Calculated properties

[r2SCAN+rVV10] shorted metal-ferroelectric-metal structure of Pca2_1 Hf0.5Zr0.5O2(001) with W(110) as top and bottom electrodes, 8 cation planes, ordered alloy, coherently strained bcc W, abrupt single-domain, P (vs cubic fluorite) from bottom to top, H_i between cation planes 3 and 4 from the bottom, 1 per 79 Å², neutral cell (remark: not checked against measurements): relaxed nearest-neighbor H–O distance for the added H = 0.97 angstrom, relaxed nearest-neighbor H–Hf distance for the added H = 2.40 angstrom